First-principles data

Formula  Symmetry  System  Theory  Result
Li2Ag8Pb5Mg5S20  I-4, no. 82  neutral Ag vacancy  r2SCAN+rVV10  change of the net moment by a vacancy 0.00 μB
K2Rh3Te6  C2/m, no. 12  -  r2SCAN+rVV10  shear modulus 13 GPa; Young's modulus 35 GPa
Be4Si3BC3N  P63mc, no. 186  -  r²SCAN  density 2.89 g/cm³; energy above competing phases 61 meV/atom; cohesive energy 5.62 eV/atom
Hf3In2N2  P-3m1, no. 164  -  r²SCAN  net moment 0.00 μB per atom